First-principles data

When a neutral Hf-site vacancy (V_Hf) in ordered Hf0.5Zr0.5O2 in Cmmm, No. 65 (24 atoms per supercell, pure elements as reference) is calculated with DFT (r2SCAN) (remark: doubtful: it includes the strain energy of another functional's geometry), the formation enthalpy is 18.4 eV.

When a neutral Hf vacancy (site 2 of 2) in HfTiN2 in P2/m (24-atom cell, from the pure elements) is calculated with PET-OMat-S (machine-learned potential), the formation enthalpy is 2.8 eV.

When a neutral Sb-on-Te antisite defect (Sb_Te) (next to 1 Bi and 2 Sb) in a sheet of BiSbSTe2 (20 atoms per supercell, pure elements as reference) is calculated with SevenNet-0 (machine-learned potential), the formation enthalpy is 0.8 eV.

We ran PBE+D3(BJ) on a neutral As-site vacancy (V_As) (next to 2 Ga and 2 In) in In2Ga3Al2As7 in P1, No. 1 (28 atoms per supercell, pure elements as reference) (remark: doubtful: it includes the strain energy of another functional's geometry) and found that its formation enthalpy is 2.4 eV.

We ran DFT (PBEsol) on a neutral Si vacancy (next to 2 Ge and 2 Si) in Ge2Si in C2/m (36-atom cell, Si-rich) and found that its formation enthalpy is 2.4 eV.

When a neutral S-site vacancy (V_S) (site 2 of 4) in NbW3S8 in Pmm2, No. 25 (24 atoms per supercell, pure elements as reference) is calculated with SevenNet-0 (machine-learned potential) (remark: doubtful: it includes the strain energy of another functional's geometry), the formation enthalpy is 2.4 eV.

When a neutral Ga-on-Se antisite defect (Ga_Se) (site 1 of 3) in ordered GaSe0.75S0.25 in P3m1, No. 156 (32 atoms per supercell, pure elements as reference) is calculated with PBE+D3(BJ), the formation enthalpy is 2.9 eV.

When a neutral C-on-Ti antisite defect (C_Ti) in TiSiC2 in R3m, No. 160 (64 atoms per supercell, pure elements as reference) is calculated with DFT (r2SCAN) (remark: doubtful: it includes the strain energy of another functional's geometry), the formation enthalpy is 4.3 eV.

When a neutral Se vacancy in chalcopyrite CuInSe2 in I-42d (32-atom cell, from the pure elements) is calculated with DFT (LDA) (remark: doubtful: it includes the strain energy of another functional's geometry), the formation enthalpy is 2.4 eV.

We ran DFT (PBEsol) on a neutral Mg-on-Zn antisite defect (Mg_Zn) in ordered Mg0.5Zn0.5O in R-3m, No. 166 (+2.4% biaxial strain in the (0001) plane (cubic {111}), 28-atom supercell, referenced to the pure elements) and found that its formation enthalpy is -2.8 eV.

When a neutral interstitial O atom (O_i) in beta-tin Si in I41/amd, No. 141 (32 atoms per supercell, pure elements as reference) is calculated with DFT (PBEsol) (remark: doubtful), the formation enthalpy is -1.9 eV.

We ran rVV10 on a neutral O-site vacancy (V_O) (site 4 of 4) in CdSn5O6 in Pmm2, No. 25 (24 atoms per supercell, pure elements as reference) and found that its formation enthalpy is 3.1 eV.

We ran DFT (PBEsol) on a neutral Zn-site vacancy (V_Zn) (site 2 of 3) in ordered Cd0.25Zn0.75S in P3m1, No. 156 (32 atoms per supercell, pure elements as reference) and found that its formation enthalpy is 4.0 eV.

We ran SevenNet-0 (machine-learned potential) on a neutral Nb-on-Ta antisite defect (Nb_Ta) in MgTaNbO6 in P-421m, No. 113 (36 atoms per supercell, pure elements as reference) and found that its formation enthalpy is 1.2 eV.

We ran PET-MAD-S 1.6 (machine-learned potential) on a neutral Al-on-Ru antisite defect (Al_Ru) in LaAlRu in Imma, No. 74 (+2.25% biaxial epitaxial strain on (001) (ordered-phase indexing), 24-atom simulation cell, elemental phases as reference) and found that its formation enthalpy is 0.4 eV.

We ran DFT (PBE) on a neutral Si interstitial in fluorite-type CoSi2 in Fm-3m (24-atom cell, Si-rich) and found that its formation enthalpy is 2.1 eV.